{"compound": "CsCl-type GaCo", "system": "+1.5% (111) biaxial strain, out-of-plane dimension fixed", "method": "HSE06", "calculated band gap [eV]": 0.0}
{"compound": "TiMnCoSn", "space_group": "F-43m", "method": "BEEF-vdW", "elastic constant C44 [GPa]": 102.4, "Poisson's ratio (Hill average)": 0.261, "longitudinal speed of sound in a polycrystal [km/s]": 6.082, "transverse speed of sound in a polycrystal [km/s]": 3.457, "elastic Debye temperature [K]": 474.1}
{"compound": "tetragonal Ni2Ru4Lu5Y", "space_group": "I4/mmm, #139", "system": "P = 4.5 GPa", "method": "HSE06", "calculated band gap [eV]": 0.0}
{"compound": "RhPdIn2", "space_group": "Pm-3m", "method": "vdW-DF-C09", "remark": "doubtful: it includes the strain energy of another functional's geometry", "energy relative to the Fm-3m order [meV/atom]": -9.704}
{"compound": "triclinic Cd6SnZn3S2Te8", "space_group": "P1, #1", "method": "HSE06", "volume [Å³/atom]": 32}
{"compound": "orthorhombic Ce3CaSe4", "space_group": "Cmmm, #65", "method": "WC", "density of states within about 0.2 eV of the Fermi level [states/eV per atom]": 2.821, "spin polarisation near the Fermi level [%]": 71.55, "largest spin moment on one atom [μB]": 0.907}
{"compound": "monoclinic LaCN2Cl", "space_group": "P21/m, #11", "system": "biaxially strained by -3.6% in the (001) plane", "method": "vdW-DF", "electron effective mass [m_e]": 1.61}
{"compound": "trigonal LuHBrI", "space_group": "P3m1, #156", "method": "LDA (VWN)", "calculated band gap [eV]": 2.9}